Computed values

Within PET-MAD-S 1.6 (machine-learned potential), Hf2O7Ra2Sr (I4/mmm) is found to have a compression modulus of 120 GPa.
CaPt3Si6Sr2 (C2/m) was studied in SevenNet-0 (machine-learned potential), where its compression modulus equals 93 GPa.
Within DFT-PBEsol, ordered Ga0.2Al0.8N (I-4) is found to have a compression modulus of 198 GPa.
Within MACE-MPA-0 (machine-learned potential), CdInO4Sc (R3m) is found to have a compression modulus of 128 GPa.
Within DFT-PBEsol, Li2MgBr3Cl (Amm2) is found to have a compression modulus of 23 GPa.
Cu2O4SnZn (C2/m) was studied in PET-MAD-S 1.6 (machine-learned potential), where its compression modulus equals 134 GPa.
Within DFT-PBEsol, IrMg6Rh2 (P-3m1) is found to have a compression modulus of 87 GPa.
Within DFT-PBEsol, Cd3Mg3S4Te2 (P3m1) is found to have a compression modulus of 50 GPa.